Calculated properties

When C2H2N6O4 [P21/c, monoclinic] (under an applied pressure of 2 GPa) is calculated with DD-PBE0, the computed Eg is 6.48 eV. We ran DFT (PBEsol) on Si3Ge4 [C2/m, monoclinic] (under an applied pressure of 1 GPa) and found that its mean atomic volume is 21.4 A^3/atom. We ran HSE06+D3 on C8H26Al2N4 [P-1, triclinic] (+1% (001) biaxial strain) and found that its computed Eg is 5.02 eV. We ran DFT (r2SCAN) on the Hf-Ta-Ag compound Hf5TaAg2 [P-4m2, tetragonal] and found that its mean atomic volume is 19.9 A^3/atom.